Simulation summary

| Crystal | Symmetry | System | Functional | Remark | Result |
|---|---|---|---|---|---|
| Cs₂NaVF₆ | R-3m, No. 166 | neutral v_Cs (site 1 of 2), 40-atom simulation cell | LC-ωPBE | - | calculated occupied-unoccupied gap 4.757 eV; total magnetic moment per cell 7 μ_B; maximum spin magnetic moment on a single atom 1.633 μ_B |
| CaZn₃Ga | I4mm, No. 107 | Hg_Ga, 1 out of 5 | PBEsol | - | substitutional energy 0.24 eV |
| MnNi₆Zn | P-6m2, No. 187 | neutral Hᵢ, pure-element reservoirs, 24-atom supercell | MACE-MPA-0 (machine-learned potential) | - | formation energy E_f -0.21 eV |
| Ba2CrNbO6 | Fm-3m | - | mBEEF | not the ground state | maximum spin magnetic moment on a single atom 2.840 μ_B |
| Co₂Ga₂Sn | P-3m1, No. 164 | (0001)-oriented surface, film 9.7 angstroms in thickness | PBEsol | - | near-Fermi-level density of states (DOS, window half-width ≈ 0.2 eV) 0.720 states/eV per atom |
| Bi₂AsS₂ | C2/m, No. 12 | (010)-oriented surface, film 8.1 angstroms in thickness | LDA | - | valence band maximum below the vacuum level 5.24 eV |
| PtSbSe | Pmn2₁, No. 31 | (110)-oriented surface, film 9.6 angstroms in thickness | SCAN+rVV10 | - | near-Fermi-level density of states (DOS, window half-width ≈ 0.2 eV) 0.398 states/eV per atom |
| MgPt4Pd4 | I4/mmm | - | EAM (force field) | - | minimum optical phonon frequency ω_min at the Γ point (imaginary modes negative) 71.46 cm⁻¹ |
| LaYCo2 | Amm2 | - | HSE06 | - | near-Fermi-level density of states (DOS, window half-width ≈ 0.2 eV) 0.523 states/eV per atom; average electron speed at the Fermi level 3.249 10⁵ m/s |
| ScHfIrCo | F-43m, No. 216 | (110)-oriented surface, film 9.0 angstroms in thickness | LDA | - | WF 3.92 eV |
| ScSb₃Se₄Te₂ | Cm, No. 8 | 2D form, 2 monolayers | r2SCAN+D3(BJ) | doubtful | valence band maximum below the vacuum level 5.80 eV |
| ScZn₂Ga₂ | I4/mmm, No. 139 | (100)-oriented surface, film 3.9 angstroms in thickness | PBEsol | - | calculated band gap Eg 0.00 eV |